{"compound": "(101)-oriented alpha-cristobalite SiO₂ with a silanol number of 4.9 OH/nm2 (all single silanols)", "system": "reaction OH* + phenol → OPh* + H2O (surface group's replacement), periodic cell with a 1.63 nm² cross section", "method": "HSE06-D3(BJ)//r2SCAN+rVV10", "remark": "not checked against measurements", "adsorption energy prior to reaction (negative values indicate binding) [eV]": -1.01, "reaction energy with reactants and products at infinite separation [eV]": -0.12, "energy of the separated products relative to the separated reactants for the best site identified [eV]": -0.23, "ΔE_rxn from separated reactants to products still adsorbed on the surface [eV]": -0.52, "desorption energy of the gas-phase product [eV]": 0.40}
{"compound": "H-terminated Ge(111) (one H per surface Ge atom)", "system": "etch step (*Ge)GeH(OH)2 + H2O(g) → *GeH + GeH(OH)3(g) (H2O breaking the last Ge-Ge back bond), periodic slab with a lateral area of 1.25 nm²", "method": "r2SCAN+rVV10", "remark": "not checked against measurements", "pre-reaction adsorption energy (negative = favorable) [eV]": -0.47, "ΔE_rxn with reactants and products at infinite separation [eV]": 0.27, "E(adsorbed products) − E(separated reactants) [eV]": 0.05, "desorption energy of the gas-phase product [eV]": 0.23}
{"compound": "(0001)-oriented β-Si₃N₄ covered by NH₂ and NH species at respective areal densities of 6.0 and 6.0 per nm²", "system": "etch step (*N)2(*NH)SiBr + HF(g) → (*N)2(*NH)SiF + HBr(g) (HF replacing Br), periodic slab with a lateral area of 1.50 nm²", "method": "r2SCAN+rVV10", "remark": "not checked against measurements", "pre-reaction adsorption energy (negative = favorable) [eV]": -0.82}
{"compound": "clean monoclinic HfO₂(1̄11)", "system": "reaction SiMe3(NHSiMe3) → SiMe3* + NHSiMe3* (dissociative adsorption), periodic cell with a 1.31 nm² cross section", "method": "r2SCAN+rVV10", "remark": "not checked against measurements", "adsorption energy prior to reaction (negative values indicate binding) [eV]": -1.55, "relative energy of the product (non-interacting reactants taken as zero) [eV]": -2.29}
{"compound": "Si(111), with one H on each top Si atom", "system": "etch step (*Si)GeI3 + H2O(g) → *SiH + GeI3(OH)(g) (H2O breaking the last Ge-Si back bond), 1.15 nm² cell", "method": "rev-vdW-DF2//r2SCAN+rVV10", "remark": "not checked against measurements", "pre-reaction adsorption energy (negative = favorable) [eV]": -0.24, "ΔE_rxn with reactants and products at infinite separation [eV]": 0.64, "E(adsorbed products) − E(separated reactants) [eV]": 0.23, "desorption energy of the gas-phase product [eV]": 0.41}
{"compound": "(101̄0) surface of fluorinated wurtzite-type ZnO, 11.9 F atoms/nm²", "system": "ligand transfer F* + CH3COOH → CH3COO* + HF, which hands CH3COO to a top Zn atom (originally bonded to 4 F and 1 O), lateral cell area of 1.34 nm²", "method": "ωB97M-V//r2SCAN+rVV10", "remark": "not checked against measurements; the surface is metastable, as it has a lower form", "pre-reaction adsorption energy, negative for a bound state [eV]": -1.25, "ΔE (separated reactants → separated products) [eV]": -0.32, "reaction energy to the adsorbed products, referenced to the separated reactants, excluding desorption [eV]": -0.77, "product desorption energy [eV]": 0.45, "ΔEr between separated reactants and separated products, surface in its lowest-lying structure found [eV]": -0.43}
{"compound": "(111)A-oriented InP with a clean 2×2 surface", "system": "reaction AsH2C(CH3)3(g) → AsHC(CH3)3* + H* (dissociative adsorption; AsHC(CH3)3 goes to the In atom and H to the P atom) at two bonded surface atoms (bare In and bare P), 1.80 nm² slab cell", "method": "RPBE//r2SCAN+rVV10", "remark": "not checked against measurements", "adsorption energy prior to reaction, negative for binding [eV]": 0.01, "energy change on going from the separated reactants to the product [eV]": -0.21}
{"compound": "amorphous Al₂O₃ (7.2 F nm⁻²)", "system": "ligand transfer F* + Zn(C2H5)2 → C2H5* + ZnF(C2H5), which hands C2H5 to a top Al atom (originally bonded to 2 O and 2 F), lateral cell area of 1.11 nm²", "method": "HSE06-D3(BJ)//r2SCAN+rVV10", "remark": "not checked against measurements; one patch of a glass that a learned potential made; the surface is metastable, as it has a lower form", "pre-reaction adsorption energy, negative for a bound state [eV]": -0.84, "ΔE (separated reactants → separated products) [eV]": 0.57, "reaction energy to the adsorbed products, referenced to the separated reactants, excluding desorption [eV]": -0.61, "product desorption energy [eV]": 1.18}
{"compound": "otherwise H-covered diamond(001)-2×1", "system": "reaction C2H2(g) → C2H2* (addition to dangling bonds; one C atom bonds to the bare site) at a bare C atom, a neighbouring C bears H, 1.01 nm² cell", "method": "HSE06-D3(BJ)//r2SCAN+rVV10", "remark": "not checked against measurements", "adsorption energy prior to reaction, negative for binding [eV]": -0.25, "energy change on going from the separated reactants to the product [eV]": -1.56}
{"compound": "LaCl₃(101̄0)", "system": "ligand transfer Cl* + Al(CH3)3 → CH3* + AlCl(CH3)2, which hands CH3 to a top La atom (originally bonded to 8 Cl), lateral cell area of 1.96 nm²", "method": "RPBE//r2SCAN+rVV10", "remark": "not checked against measurements", "pre-reaction adsorption energy, negative for a bound state [eV]": 0.14, "ΔE (separated reactants → separated products) [eV]": 0.99, "reaction energy to the adsorbed products, referenced to the separated reactants, excluding desorption [eV]": 1.44, "product desorption energy [eV]": -0.44}
{"compound": "bare α-MoO3(010)", "system": "ligand transfer O* + WOF4 → O-WOF3* + F*, which hands F to a top Mo atom (originally bonded to 6 O), 1.29 nm² cell", "method": "rev-vdW-DF2//r2SCAN+rVV10", "remark": "not checked against measurements; the slab may be too thin", "pre-reaction adsorption energy, negative for a bound state [eV]": -0.46, "energy change from the separated reactants to the product [eV]": 0.43, "product energy relative to the isolated reactants, at the most favourable site found [eV]": 0.23}
{"compound": "Si₀.₅Ge₀.₅(100)-(2×1) surface, each dimer atom capped by one F", "system": "etch step (*Ge)2(*SiF)GeF + HF(g) → (*Ge)2GeF2 + *SiHF (HF breaking the Ge-Si dimer bond), lateral cell area of 1.22 nm²", "method": "RPBE//r2SCAN+rVV10", "remark": "not checked against measurements; one random arrangement of the alloy", "pre-reaction adsorption energy, negative for a bound state [eV]": -0.13}